Q: What does r²SCAN+U shifted to the HSE06 gap give for RaFe2AmO5 in P4/nmm, #129?
A: The long-wavelength refractive index is 2.17, the ion-clamped dielectric constant is 4.73, the RI at 589 nm is 2.27, the zero-frequency electronic birefringence Δn(0) is 0.011, the birefringence at 589 nm is 0.037 and the E_onset (direct absorption, α = 1/μm) is 2.41 eV.

Q: What does r²SCAN+U+rVV10 shifted to the HSE06 gap give for Ba2FeCl6 in P2_1/c, #14?
A: The long-wavelength refractive index is 1.79, the ion-clamped dielectric constant is 3.22, the RI at 589 nm is 1.82, the zero-frequency electronic birefringence Δn(0) is 0.029, the birefringence at 589 nm is 0.031 and the Abbe no. is 40.

Task: estimate the r²SCAN shifted to the HSE06 gap result for Rb2NpF6 in P-31m, #162.
Answer: long-wavelength refractive index 1.42, ion-clamped dielectric constant 2.02, RI at 589 nm 1.43, zero-frequency electronic birefringence Δn(0) 0.012, birefringence at 589 nm 0.013 and Abbe no. 83

Task: estimate the r²SCAN shifted to the HSE06 gap result for CeAg2UO2Te2 in P4mm.
Answer: long-wavelength refractive index 3.22, ion-clamped dielectric constant 10.4, RI at 589 nm 2.75, zero-frequency electronic birefringence Δn(0) 0.313, birefringence at 589 nm 0.244 and E_onset (direct absorption, α = 1/μm) 0.96 eV